Calculated properties

Formula, Space group, Theory, Remark, net magnetic moment μ [Bohr magnetons per atom]
GdYN2, R-3m, r2SCAN, the magnetic order is undecided, 1.8
YAlSi, "P63/mmc, No. 194", r2SCAN, -, 0.0
MgBeBN, "P63/mmc, No. 194", r2SCAN, -, 0.0
Ga4Al4P6S3, Cmc21, r²SCANh, -, 0.0
Ag3PSe4, Pmn21, r²SCAN+rVV10, -, 0.0
Mg4Pt4GeSb3, "P-43m, No. 215", r²SCAN+rVV10, -, 0.0
wurtzstannite CZTS, -, HSE06, -, 0.0
ZnGeS3, "Cm, No. 8", r²SCAN+D4, -, 0.0
zinc-blende Ge0.5Si0.5, -, r2SCAN, -, 0.0
ordered Mg0.125Zn0.875Se, "F-43m, No. 216", r2SCAN, -, 0.0
Zn2GeSe4, "I-42m, No. 121", r²SCAN+rVV10, -, 0.0
Mg2BN2Br, "P-6m2, No. 187", r2SCAN, -, 0.0
Al4CON2, "I-42m, No. 121", r2SCAN, -, 0.0
boron monosulfide, "R-3, No. 148", r2SCAN, -, 0.0
NaLi3Be2F8, "Pmma, No. 51", r2SCAN, -, 0.0
CdI2-type tin diselenide, -, vdW-DF-cx, -, 0.0